r2SCAN+rVV10 gives the reaction Hf* + F* + Hhfac(g) → Hf(hfac)* + HF(g) at a top Hf atom (originally bonded to already come out onto the surface, 6.3 Å from its site, and has 6 F) on fluorinated (-111) facet of m-HfO2 carrying 18.3 F per square nanometre (with surface reconstruction, 1.31 nm² surface cell) (remark: not checked against measurements; the surface has many rebuilt forms, and lower ones may exist; the surface is metastable, as it has a lower form) a reaction energy ΔE for taking up the ligand of -0.51 eV. r2SCAN+rVV10 predicts that the reaction Al(CH3)* + F* + CH4(g) → Al(CH3)2* + HF(g) at a top Al atom (originally bonded to 3 O and 3 F) on fluorinated α-Al2O3(0001) with 15.3 F/nm² (simulation cell with a 1.37 nm² cross-section parallel to the surface) (remark: not checked against measurements) has a reaction energy ΔE for taking up the ligand of 3.30 eV. RPBE//r2SCAN+rVV10 predicts that the reaction Zr(acac)2* + Hacac(g) → Zr(acac)3* + H* (on O) at a top Zr atom (originally bonded to 6 O) on bare m-ZrO2(-111) surface (simulation cell with a 1.33 nm² cross-section parallel to the surface) (remark: not checked against measurements; a state may be metastable; crowded by its periodic images; the last uptake includes an O atom's return to its site) has a reaction energy ΔE for taking up the ligand of 0.67 eV. RPBE//r2SCAN+rVV10 predicts that the reaction Al* + F* + SiBr4(g) → AlBr* + SiFBr3(g) at a top Al atom (originally bonded to 5 F) on AlF3 (amorphous) (simulation cell with a 1.39 nm² cross-section parallel to the surface) (remark: not checked against measurements; one site of one small amorphous model) has a reaction energy ΔE for taking up the ligand of -0.09 eV.